{"compound": "ZnCdHg2Te4", "space_group": "Cm", "method": "r2SCAN", "remark": "doubtful: it includes the strain energy of another functional's geometry", "ΔE_f [eV/atom]": -0.4}
{"compound": "Fe5Pt4Ni7", "space_group": "Pmmm", "method": "r2SCAN", "ΔE_f [eV/atom]": -0.2}
{"compound": "Pb2Cd2SnSe5", "space_group": "R-3m", "method": "mBEEF", "remark": "doubtful: it includes the strain energy of another functional's geometry", "ΔE_f [eV/atom]": -0.5}
{"compound": "silver indium telluride (AgInTe2)", "space_group": "P3m1", "method": "PBEsol", "ΔE_f [eV/atom]": -0.2, "experimental value": "AgInTe2 (I-42d): formation enthalpy -123 kJ/mol"}
{"compound": "Ag3Sc3Te4Se2", "space_group": "C2/m", "method": "PBEsol", "ΔE_f [eV/atom]": -0.9}
{"compound": "Hf5S7Se3", "space_group": "Cm", "method": "rVV10", "ΔE_f [eV/atom]": -1.6}
{"compound": "MgZnIn4O8 (magnesium zinc indium oxide)", "space_group": "R3m", "method": "r2SCAN", "ΔE_f [eV/atom]": -1.9}
{"compound": "intermetallic Ti3Ga", "space_group": "Pmmn", "method": "HSE06", "remark": "doubtful: it includes the strain energy of another functional's geometry", "ΔE_f [eV/atom]": -0.3}